Computed values

According to DD-RSH-CAM with spin-orbit coupling, monoclinic CaGeSe2 (P21/c) has a calculated excess of the least direct gap over the band gap by DD-RSH-CAM of 0.01 eV.
According to DD-RSH-CAM with spin-orbit coupling, monoclinic ordered In0.25Al0.75N (Cm) has a calculated excess of the least direct gap over the band gap by DD-RSH-CAM of 0.00 eV.
At the DD-RSH-CAM with spin-orbit coupling level, Sr2MgTeO6 (C2/m) shows a calculated excess of the least direct gap over the band gap by DD-RSH-CAM of 0.00 eV.
According to DD-RSH-CAM, orthorhombic CNSF5 (Pnma) has a calculated excess of the least direct gap over the band gap by DD-RSH-CAM of 0.00 eV.
At the DD-RSH-CAM with spin-orbit coupling level, tetragonal AgAl3As2Se2 (P-4m2) shows a calculated excess of the least direct gap over the band gap by DD-RSH-CAM of 0.00 eV.
According to DD-RSH-CAM with spin-orbit coupling, monoclinic LaSbS3 (P21/c) has a calculated excess of the least direct gap over the band gap by DD-RSH-CAM of 0.29 eV.
According to DD-RSH-CAM with spin-orbit coupling, orthorhombic Tl2SnO3 (Pnma) has a calculated excess of the least direct gap over the band gap by DD-RSH-CAM of 0.14 eV.
According to DD-RSH-CAM with spin-orbit coupling, MgMoN2 (P63/mmc) has a calculated excess of the least direct gap over the band gap by DD-RSH-CAM of 1.07 eV.